First-principles data

## hexagonal Ti4InAsN2 (P-6m2, No. 187)
r2SCAN results
enthalpy of formation: -1.32 eV per atom

## monoclinic CsGdMo2O8 (P2/c, No. 13)
r2SCAN results
enthalpy of formation: -2.62 eV per atom

## cubic CrFeCoAl (F-43m, No. 216)
r2SCAN results
enthalpy of formation: -0.11 eV per atom

## monoclinic Rb2Pr2USe6 (C2/m, No. 12)
r²SCAN+rVV10 results
enthalpy of formation: -1.87 eV per atom

## monoclinic Cs3LaBi2Se6 (C2/m, No. 12)
r²SCAN+rVV10 results
enthalpy of formation: -1.31 eV per atom

## cubic Fr2PdH6 (Fm-3m, No. 225)
r2SCAN results
enthalpy of formation: -0.25 eV per atom

## CaAu3Ga3 (P21/m)
r2SCAN results
enthalpy of formation: -0.46 eV per atom

## orthorhombic Sc6OsZn5 (Cmmm, No. 65)
r2SCAN results
enthalpy of formation: -0.45 eV per atom

## C14 Ti2Ni3Si
r2SCAN results
enthalpy of formation: -0.64 eV per atom

## orthorhombic Ba2GeTe5 (Pnma, No. 62)
r²SCAN+rVV10 results
enthalpy of formation: -1.12 eV per atom

## trigonal CsPmMnBr6 (P312, No. 149)
r²SCAN+U+rVV10 results
enthalpy of formation: -1.81 eV per atom

## tetragonal NbSiP (P4/nmm, No. 129)
r2SCAN results
enthalpy of formation: -0.72 eV per atom

## monoclinic Ca3NiZn (C2/m, No. 12)
r2SCAN results
enthalpy of formation: -0.09 eV per atom

## BaAuIn (P-6m2)
r2SCAN results
enthalpy of formation: -0.69 eV per atom

## rhombohedral SrRhCu2 (R-3m, No. 166)
r2SCAN results
enthalpy of formation: -0.14 eV per atom

## cubic Zr6Cu16Al7 (Fm-3m, No. 225)
r2SCAN results
enthalpy of formation: -0.39 eV per atom

## tetragonal Pd8Sn2As (P4/mmm, No. 123)
r2SCAN results
enthalpy of formation: -0.49 eV per atom

## tetragonal La2Ni4InSi3 (P-4m2, No. 115)
r2SCAN results
enthalpy of formation: -0.66 eV per atom

## TlCu2TcCl8 (P-1)
r²SCAN+U+rVV10 results
enthalpy of formation: -0.90 eV per atom

## SrAuGa4 (Cmcm)
r2SCAN results
enthalpy of formation: -0.39 eV per atom

## tetragonal CaAc2InN (P4/mmm, No. 123)
r²SCAN+rVV10 results
enthalpy of formation: -0.92 eV per atom

## tetragonal UNiSb2 (P4/nmm, No. 129)
r2SCAN results
enthalpy of formation: -0.54 eV per atom

## rhombohedral NaTl2IrO6 (R3, No. 146)
r2SCAN results
enthalpy of formation: -0.96 eV per atom

## orthorhombic Ca3Au9Sb2 (Immm, No. 71)
r2SCAN results
enthalpy of formation: -0.49 eV per atom